According to r2SCAN, NbRh6Ir2 [C2/m] has a shortest Rh–Ir distance of 2.66 angstrom, a shortest Nb–Rh distance of 2.68 angstrom and a nearest-neighbour Rh–Rh distance of 2.68 angstrom. According to r2SCAN, CrCoAs [P-62m] has a shortest Co–As distance of 2.35 angstrom and a shortest Cr–As distance of 2.53 angstrom. At the r2SCAN level, Ga9Ca3Ge2 [Immm] shows a nearest-neighbour Ga–Ga distance of 2.50 angstrom, a shortest Ga–Ge distance of 2.62 angstrom, a shortest Ca–Ge distance of 3.18 angstrom and a shortest Ca–Ga distance of 3.19 angstrom. At the r²SCAN+U level, PuAg2F6 [Immm] shows a shortest Pu–F distance of 2.21 angstrom and a shortest Ag–F distance of 2.51 angstrom. At the r²SCAN+rVV10 level, K2H4TeO6 [C2/c] shows a shortest H–O distance of 1.00 angstrom, a shortest Te–O distance of 1.87 angstrom and a shortest K–O distance of 2.71 angstrom. According to r2SCAN, InNiCoHf [F-43m] has a shortest Co–In distance of 2.71 angstrom, a shortest Hf–Co distance of 2.71 angstrom and a shortest Hf–Ni distance of 2.71 angstrom. According to r2SCAN, PdDyGe [Pmmn] has a shortest Pd–Ge distance of 2.53 angstrom, a shortest Dy–Pd distance of 2.93 angstrom and a shortest Dy–Ge distance of 3.00 angstrom. At the r2SCAN level, IrNiFeMo [I-4m2] shows a shortest Mo–Fe distance of 2.63 angstrom and a shortest Ni–Ir distance of 2.63 angstrom. According to r2SCAN, Ir5VTi6 [Cmmm] has a shortest Ti–V distance of 2.64 angstrom and a shortest Ti–Ir distance of 2.66 angstrom. According to r2SCAN, Ce2NiIr [P21/m] has a shortest Ce–Ni distance of 2.79 angstrom and a shortest Ce–Ir distance of 2.80 angstrom. At the r²SCAN+rVV10 level, C14H9Cl2NO5 [P-1] shows a shortest C–H distance of 1.08 angstrom, a shortest C–O distance of 1.21 angstrom, a shortest O–N distance of 1.23 angstrom, a nearest-neighbour C–C distance of 1.38 angstrom and a shortest C–Cl distance of 1.72 angstrom. According to r2SCAN, neodymium copper oxide (Nd2CuO4) [Cmce] has a shortest Cu–O distance of 1.90 angstrom and a shortest Nd–O distance of 2.30 angstrom. At the r²SCAN+U+rVV10 level, FeCl3F4 [P-1] shows a shortest Fe–F distance of 1.86 angstrom and a nearest-neighbour Cl–Cl distance of 1.98 angstrom. According to r2SCAN, USc2Tl3S6 [C2/m] has a shortest Sc–S distance of 2.61 angstrom, a shortest U–S distance of 2.77 angstrom and a shortest Tl–S distance of 3.16 angstrom. At the r2SCAN level, Sn3Rh4MgSr2 [P-4m2] shows a shortest Rh–Sn distance of 2.62 angstrom, a shortest Mg–Rh distance of 2.66 angstrom and a shortest Sr–Sn distance of 3.42 angstrom. According to r2SCAN, IrAmNaH6 [F-43m] has a shortest Ir–H distance of 1.68 angstrom, a shortest Am–H distance of 2.60 angstrom and a shortest Na–H distance of 2.60 angstrom. At the r²SCAN+rVV10 level, ScN3O9 [P2_1/c] shows a shortest N–O distance of 1.20 angstrom and a shortest Sc–O distance of 2.20 angstrom. At the r2SCAN level, ZnKFr2F6 [Fm-3m] shows a shortest Zn–F distance of 1.95 angstrom, a shortest K–F distance of 2.60 angstrom and a shortest Fr–F distance of 3.24 angstrom. At the r2SCAN level, CuNi3La2As4 [P-4m2] shows a shortest Ni–As distance of 2.38 angstrom, a shortest Cu–As distance of 2.48 angstrom and a shortest La–Ni distance of 3.19 angstrom. According to r2SCAN, Zr4GeC2Sb [P-6m2] has a shortest Zr–C distance of 2.33 angstrom, a shortest Zr–Ge distance of 2.89 angstrom and a shortest Zr–Sb distance of 3.02 angstrom. At the r²SCAN+rVV10 level, K6Na3AlSb4 [P63/mmc] shows a shortest Al–Sb distance of 2.61 angstrom, a shortest Na–Sb distance of 3.31 angstrom and a shortest K–Na distance of 3.44 angstrom. At the r2SCAN level, Ni2As [Cmc2_1] shows a shortest Ni–As distance of 2.28 angstrom. At the r2SCAN level, Ga12ScY3 [P4/mmm] shows a nearest-neighbour Ga–Ga distance of 2.89 angstrom, a shortest Sc–Ga distance of 2.89 angstrom and a shortest Y–Ga distance of 2.97 angstrom. At the r2SCAN level, SnInYLa [Amm2] shows a shortest In–Sn distance of 2.94 angstrom, a shortest La–Sn distance of 3.25 angstrom and a shortest Y–Sn distance of 3.27 angstrom. At the r2SCAN level, Ru6W2B [Fm-3m] shows a shortest Ru–B distance of 2.02 angstrom and a shortest W–Ru distance of 2.77 angstrom. According to r²SCAN+U, Ba3CrZr2O9 [C2/m] has a shortest Cr–O distance of 1.92 angstrom, a shortest Zr–O distance of 2.08 angstrom and a shortest Ba–O distance of 2.84 angstrom. At the r²SCAN+rVV10 level, AgNaCsBr3 [P2_1/m] shows a shortest Ag–Br distance of 2.66 angstrom, a shortest Na–Br distance of 2.87 angstrom and a shortest Cs–Br distance of 3.50 angstrom. At the r2SCAN level, RuNa5O5 [C2/m] shows a shortest Ru–O distance of 1.94 angstrom and a shortest Na–O distance of 2.19 angstrom. At the r2SCAN level, NpRhNa2Se4 [P2/m] shows a shortest Rh–Se distance of 2.62 angstrom, a shortest Np–Se distance of 2.83 angstrom and a shortest Na–Se distance of 2.89 angstrom. At the r2SCAN level, PtTi3O [Cmcm] shows a shortest Ti–O distance of 2.10 angstrom and a shortest Ti–Pt distance of 2.62 angstrom. At the r²SCAN+rVV10 level, Pd3Te4 [Fd-3m] shows a shortest Pd–Te distance of 2.61 angstrom. At the r²SCAN+U level, AlTiW2O8 [P-1] shows a shortest Ti–O distance of 1.83 angstrom, a shortest W–O distance of 1.84 angstrom and a shortest Al–O distance of 1.85 angstrom.